Calculated properties

Fe₄O₅ (space group Cmcm) | r2SCAN+U | largest atomic moment 3.89 μB | magnetisation 0.00 T | lead of parallel spins over the best other order -93 meV per magnetic atom